Calculated properties

crystal & symmetry & case & method & remark & result \\
\hline
K3Sr & Pm-3m & - & DFT (PBEsol) & - & DOS near EF (about ±0.2 eV) 1.049 states/eV per atom; average band velocity magnitude at EF 5.115 10⁵ m/s \\
ordered Hf0.5Ti0.5N & P-6m2 & (10-10) biaxial strain, ε = -2% & DFT (PBEsol) & - & DOS near EF (about ±0.2 eV) 0.652 states/eV per atom; spin polarisation in the vicinity of the Fermi level 10.18 %; maximum site-projected spin moment 0.331 Bohr magnetons; average of the two in-plane principal stresses (tension taken as positive) -13.34 GPa \\
TaTi2C3 & Immm & - & DFT (LDA) & - & DOS near EF (about ±0.2 eV) 0.277 states/eV per atom \\
Sc2FeAlO6 & Fm-3m & - & TPSS & - & DOS near EF (about ±0.2 eV) 0.343 states/eV per atom; spin polarisation in the vicinity of the Fermi level -98.59 %; maximum site-projected spin moment 0.925 Bohr magnetons \\
NaZn2Ge2 & I4/mmm & +2% strain applied along the [001] axis & DFT (LDA) & - & DOS near EF (about ±0.2 eV) 0.181 states/eV per atom; energy relative to the unstrained structure 2.566 meV/atom; uniaxial stress (tension positive) 2.485 GPa \\
Li5MoNAs2 & P4/mmm & - & DFT (PBEsol) & - & DOS near EF (about ±0.2 eV) 0.414 states/eV per atom; Hill shear modulus 53.51 GPa; VRH-averaged elastic modulus E 130.9 GPa; elastic constant C11 120.3 GPa; elastic constant C12 48.87 GPa; elastic constant C13 28.08 GPa \\
Cu3Sn & Fm-3m & using the Ge3Sn cell parameters & PW91 & - & DOS near EF (about ±0.2 eV) 0.339 states/eV per atom; average band velocity magnitude at EF 8.363 10⁵ m/s \\
HfWN2 & P-6m2 & -2.4% uniaxial strain along [0001], other dimensions held & WC & - & DOS near EF (about ±0.2 eV) 0.370 states/eV per atom \\
AgSn2 & Fm-3m & - & DFT (PBEsol) & doubtful & DOS near EF (about ±0.2 eV) 0.534 states/eV per atom; average band velocity magnitude at EF 10.22 10⁵ m/s \\
CuSnO2 & - & sheet, -1% uniaxial strain along a shortest lattice vector & DFT (r2SCAN) & doubtful & DOS near EF (about ±0.2 eV) 0.210 states/eV per atom \\
CaMg4Y & F-43m & - & DFT (PBE) & - & DOS near EF (about ±0.2 eV) 0.696 states/eV per atom \\
α-ZrSi & Pnma & -2.4% biaxial strain in the (001) plane & AM05 & - & DOS near EF (about ±0.2 eV) 0.272 states/eV per atom \\
Cd2ZnN2 & I4/mmm & - & DFT (PBE) & - & DOS near EF (about ±0.2 eV) 0.104 states/eV per atom \\
niobium disulfide & R3m & external pressure of 8 GPa & PBE+D3(BJ) & - & DOS near EF (about ±0.2 eV) 0.790 states/eV per atom; average band velocity magnitude at EF 2.815 10⁵ m/s \\
SnCdSeTe & - & 2D sheet & rev-vdW-DF2 & - & DOS near EF (about ±0.2 eV) 0.238 states/eV per atom \\
ordered PdGe0.5Si0.5 & P21 & using the Ni2GeSi cell parameters & r2SCAN+rVV10 & - & DOS near EF (about ±0.2 eV) 0.240 states/eV per atom \\